DFT results

[HSE06] rubidium lead yttrium oxide (RbPbYO₃) (P2₁/m, #11): computed least direct gap = 3.98 eV, computed band gap with spin-orbit coupling = 3.83 eV, computed least direct gap with spin-orbit coupling = 3.88 eV
[r2SCAN+rVV10] Pb₂SbI (R3̄m, #166): mean Bader charge (Pb) = 0.65 e, mean Bader charge (Sb) = -0.74 e, mean Bader charge (I) = -0.57 e
[r2SCAN] NiRhPd4 (C2/m): elastic constant (C46) = 15.4 GPa
[r2SCAN] TlSn₂(PO₄)₃ (R3̄c, #167): electrons per atom (filled shells, Tl 6s) = 2.0, band centre from the valence band top (filled shells, Tl 6s) = -1.65 eV, electrons per atom (filled shells, Tl 6p) = 0.4, band centre from the valence band top (filled shells, Tl 6p) = -2.82 eV, electrons per atom (filled shells, Sn 5s) = 0.6, band centre from the valence band top (filled shells, Sn 5s) = -8.64 eV